Simulation summary

| compound | symmetry | method | volume [Å³/atom] |
|---|---|---|---|
| Cd3Hg2S4Se | R3m | Stillinger-Weber (force field) | 25.5 |